1. Li2Ga2GeS6 in Fdd2, electrons: HSE06+SOC Seebeck coefficient α for a doping density of 1e+18/cm³ at 600 K -686 μV/K, Seebeck coefficient α for a doping density of 1e+19/cm³ at 600 K -487 μV/K, Seebeck coefficient α for a doping density of 1e+20/cm³ at 600 K -291 μV/K, Seebeck coefficient α for a doping density of 1e+21/cm³ at 600 K -103 μV/K
2. NbNiIn in F-43m: r2SCAN meta-GGA (remark: may be too low, without LO-TO splitting) phonon cutoff frequency 272 cm⁻¹